Mn$_{3}$Co$_{20}$B$_{6}$ [No. 225], calculated at 600 K by DFT (r2SCAN) → frequency at which the normalised accumulated lattice thermal conductivity reaches 50% 74 cm^-1, frequency at which the normalised accumulated lattice thermal conductivity reaches 90% 169 cm^-1